DFT results

compound & system & theory & remark & energy relative to rutile [meV per formula unit] \\
\hline
(Er, Ta) co-doped TiO$_{2}$ in the α-PbO$_{2}$ structure (1 Er and 1 Ta on Ti sites per 16 f.u.) & lowest arrangement found, stress-free & DFT-LDA & the same calculation in r2SCAN+rVV10 missed its lab check; the rutile cell can't hold a distortion that may lower it; these methods wrongly put other TiO2 phases below rutile; the α-PbO2-type cell's phonons weren't tested & -50.6 \\